First-principles data

Ga4AlP5 (I-4m2), at 6 GPa; r2SCAN meta-GGA; median ħω of optical transitions 5.184 eV
In7GaSe4S4 (P3m1); HSE06+D3; calculated minimum direct energy gap 1.458 eV
MnF6 (R-3); GAM; maximum local spin moment 1.342 μ_B
NaZnCdInS4 (P1); r2SCAN meta-GGA; mean atomic volume 24.2 Å³ per atom
Ni5AgCu4Sn2 (Cm); MACE-MPA-0 (machine-learned potential) (remark: without LO-TO splitting); maximum zone-center phonon frequency (no LO-TO splitting) 220 cm⁻¹
In3BiO7 (Cmcm); SevenNet-0 (machine-learned potential); polycrystalline shear modulus in the Voigt-Reuss-Hill approximation 46.66 GPa; VRH-averaged elastic modulus E 127.0 GPa; νH 0.360; aggregate compressional wave velocity VP 5.345 km s⁻¹; polycrystalline transverse sound velocity 2.496 km s⁻¹; Debye temperature derived from elastic moduli 352.2 K
ScAgV2O7 (C2), -2.4% uniaxial strain along [100]; mBJ; calculated minimum direct energy gap 2.089 eV
FeCoB2 (Pmc21); AM05 (remark: doubtful: the average over energy may be far from the value at the Fermi level itself, and can even change the other way); electronic DOS in a window of about ±0.2 eV centered on the Fermi energy 0.603 states/eV per atom
CaSbAsO6 (P312); r2SCAN meta-GGA; density ρ 4.918 g/cm3; average distance from each atom to its closest neighbor 1.924 Å; lattice parameter along the a axis 5.059 Å; c 5.068 Å; average distance from the Ca site to its 6 nearest neighbors 2.395 Å
Pt2Cu3 (I4/mmm); HSEsol; stiffness matrix element C33 188.2 GPa; stiffness matrix element C44 112.1 GPa; νH 0.378; aggregate compressional wave velocity VP 4.208 km s⁻¹; polycrystalline transverse sound velocity 1.866 km s⁻¹; Debye temperature derived from elastic moduli 267.9 K
TmMg3 (Pm-3m); SevenNet-l3i5 (machine-learned potential); formation enthalpy -0.03 eV atom⁻¹
YbAsO4 (I41/amd), -3% uniaxial strain along [001]; MS2 (remark: 4f levels left out); calculated energy gap 4.55 eV
HgGa6Al (P4/mmm), at 10 GPa; HSE06 hybrid DFT; calculated energy gap 0.00 eV
Cu2PtAl3 (P4/mmm); GGA-PBEsol (remark: without LO-TO splitting); maximum zone-center phonon frequency (no LO-TO splitting) 346 cm⁻¹
AuSnSb (P3m1); r2SCAN+D3(BJ) (remark: doubtful: it includes the strain energy of another functional's geometry); formation enthalpy -0.05 eV atom⁻¹
Cs5AgO2Te (P4/mmm); DFT-LDA; calculated minimum direct energy gap 1.056 eV
Ti2Si3C5 (I-4m2); GGA-PBEsol; mean atomic volume 11.3 Å³ per atom
GeSi5 (P2/c); OFR2; calculated minimum direct energy gap 0.641 eV
Mg2Zn3SSe4 (R3m), -1.5% biaxial strain in the (10-10) plane; PET-MAD-S 1.6 (machine-learned potential); strain energy 3.316 meV/atom; average in-plane stress (tensile positive) -1.546 GPa
TiO2 (P6222), started as P3221; SevenNet-0+D3(BJ) (machine-learned potential); formation enthalpy -2.96 eV atom⁻¹; vs lab value: TiO2 (rutile, P42/mnm): formation enthalpy = -944 kJ/mol (298 K)
Ag2ZnSnSTe3 (Cm), +2% biaxial strain in the (001) plane, other dimensions held; GGA-PBEsol; reflectivity at 589 nm 28.60 %; real refractive index (589 nm) 3.092; k (589 nm) 0.759; real refractive index (193 nm) 1.446; k (193 nm) 2.054
Ta4Ir5As5 (I-4); HSE06 hybrid DFT; formation enthalpy -0.66 eV atom⁻¹
chalcopyrite CuBSe2 (I-42d), +0.5% biaxial strain in the (100) plane; r2SCAN meta-GGA; median ħω of optical transitions 5.011 eV; strain energy 0.372 meV/atom; average in-plane stress (tensile positive) 0.747 GPa
MgSc5Mn3Ni3 (Imm2); PET-OMat-S (machine-learned potential); mean atomic volume 16.7 Å³ per atom
Nb8Sn3AuC4 (Imm2), at 3 GPa; r2SCAN meta-GGA; lattice parameter along the a axis 3.204 Å; b-axis length 27.81 Å; c 5.535 Å; density ρ 9.055 g/cm3; average distance from each atom to its closest neighbor 2.368 Å; shortest center-to-vertex distance in the C coordination polyhedron 2.163 Å
SrNi2P2 (I4/mmm), +2.4% biaxial strain in the (110) plane; PBEsol+DMFT; calculated energy gap 0.00 eV; vs lab value: unstrained SrNi2P2 (phase not stated): band gap = 0 eV (a metal, no gap)
TiNi4Ga3 (I4/mmm); r2SCAN meta-GGA; formation enthalpy -0.47 eV atom⁻¹
SrTi3O7 (P2_1/m), +1% uniaxial strain along [100]; GW (G0W0 from HSE06); calculated minimum direct energy gap 5.067 eV
Mg3Ag2P2Se (P4/mmm); SevenNet-l3i5 (machine-learned potential); wavenumber of the lowest-lying optical phonon at the Brillouin zone centre (negative if imaginary) -48.92 cm⁻¹
SrCuCrS3 (P2_1/m), spins 90° spiral; HSE06 hybrid DFT; maximum local spin moment 2.936 μ_B
NiPd3InBi (P3m1); r2SCAN meta-GGA; electronic DOS in a window of about ±0.2 eV centered on the Fermi energy 0.571 states/eV per atom
Cu4Rh2NiAl7 (C2/m), on the lattice of Ru4Rh2NiAl7; SOGGA; calculated energy gap 0.00 eV